Calculated properties

Within r2SCAN meta-GGA, hexagonal Sc6RhSb2 (P-62m) is found to have an interband ε2 (3 eV) of 15 and an interband ε2 (5 eV) of 7.7.
orthorhombic Ni5Ga6 (Immm) was studied in r2SCAN meta-GGA, where its interband ε2 (0.5 eV) equals 116, its interband ε2 (0.75 eV) equals 53, its interband ε2 (1 eV) equals 27, its interband ε2 (1.25 eV) equals 15, its interband ε2 (1.5 eV) equals 10 and its interband ε2 (2 eV) equals 13.
Within r2SCAN meta-GGA, hexagonal Ti5Sn (P-62m) is found to have an interband ε2 (3 eV) of 15 and an interband ε2 (5 eV) of 6.5.
Within r2SCAN meta-GGA, cubic La3Mg5 (Im-3m) is found to have an interband ε2 (0.5 eV) of 82, an interband ε2 (0.75 eV) of 51, an interband ε2 (1 eV) of 48, an interband ε2 (1.25 eV) of 33, an interband ε2 (1.5 eV) of 19 and an interband ε2 (2 eV) of 15.
Within r2SCAN meta-GGA, Mg2Ag9In (P4/mmm) is found to have an interband ε2 (3 eV) of 6.1 and an interband ε2 (5 eV) of 3.1.
tetragonal MgIrGa5 (P4/mmm) was studied in r2SCAN meta-GGA, where its interband ε2 (3 eV) equals 17 and its interband ε2 (5 eV) equals 9.4.
Within r2SCAN meta-GGA, Y2GeSi (Pmc21) is found to have an interband ε2 (0.5 eV) of 12, an interband ε2 (0.75 eV) of 23, an interband ε2 (1 eV) of 24, an interband ε2 (1.25 eV) of 14, an interband ε2 (1.5 eV) of 12 and an interband ε2 (2 eV) of 13.
Within r2SCAN+rVV10, Y6Bi2Sb3Te (C2/m) is found to have an interband ε2 (0.5 eV) of 0.85, an interband ε2 (0.75 eV) of 0.81, an interband ε2 (1 eV) of 3.0, an interband ε2 (1.25 eV) of 7.5, an interband ε2 (1.5 eV) of 8.6 and an interband ε2 (2 eV) of 11.